Computed values

formula & symmetry & case & theory & (V − V0)/V0 [%] \\
\hline
K₂TlInCl₈ & I4̄ & at 1 GPa & DFT (r2SCAN) & -5.646 \\